Computed values

formula; space group; functional; remark; energy of formation [eV/atom]
ordered Mg₀.₂₅Cd₀.₇₅O; Pm3̄m, cubic; PBE+D4; doubtful: it includes the strain energy of another functional's geometry; -1.44